LAK gives Na2SrSnSe4 [I-42m] (remark: doubtful: it includes the strain energy of another functional's geometry) a formation energy of -1.24 eV/atom.
PBEsol+DMFT gives LiZrRhPb [F-43m] a largest lasting moment of a d shell in the paramagnet of 0.000 μB and a largest instantaneous moment of a d shell of 1.184 μB.
PET-OMat-S (machine-learned potential) predicts that Fe1 Ga3 Mn2 [P4/mmm] has a volume of 13.2 Å³/atom.
DD-r²SCANH gives C4H4O2 [P21] (1.5 GPa) a theoretical smallest direct gap of 6.865 eV.
OFR2 gives gadolinium cuprate [I4/mmm] (-2.4% axial strain in the [100] direction) a density of states within about 0.2 eV of the Fermi level of 0.099 states/eV per atom, a spin polarisation near the Fermi level of 3.14 % and a largest spin moment on one atom of 6.639 μB.
MACE-MPA-0 (machine-learned potential) predicts that NiAgPt [Imma] (at 4.5 GPa) has a volume of 14.6 Å³/atom.
r2SCAN gives Ga1 Ir3 Mg2 [R-3m] an elastic constant C33 of 286.2 GPa, an elastic constant C44 of 57.43 GPa, a Poisson's ratio (Hill average) of 0.353, a longitudinal speed of sound in a polycrystal of 4.626 km/s, a transverse speed of sound in a polycrystal of 2.206 km/s and an elastic Debye temperature of 292.5 K.
PBEsol+SOC gives As1 Pu1 Te1 [P4/nmm] a net magnetic moment of 1.46 μB/atom.